Formula, Space group, Functional, Result
CdReSrH7, "Imm2, No. 44", hybrid DFT (HSE06), calculated E_gap 2.74 eV
Na6OS2, P-62m, DFT (r2SCAN), volumetric mass density 2.23 g/cm³; decomposition energy (negative if stable) 103 meV atom⁻¹; crystal binding energy relative to isolated atoms 2.89 eV per atom